DFT results

When tetragonal Ti3Co2Rh (P4/mmm, no. 123) is calculated with r²SCAN, the wavelength (dip in reflectance) is 740 nm and the reflectance (dip in reflectance) is 44 %. When orthorhombic NbNiRh (Amm2, no. 38) is calculated with r²SCAN, the wavelength (dip in reflectance) is 690 nm and the reflectance (dip in reflectance) is 56 %. We ran r²SCAN on BaAuZn2Ga (Imm2) and found that its wavelength (dip in reflectance) is 550 nm and its reflectance (dip in reflectance) is 60 %. When tetragonal La2PdAgAs2O2 (P-4m2, no. 115) is calculated with r²SCAN, the wavelength (dip in reflectance) is 720 nm and the reflectance (dip in reflectance) is 12 %.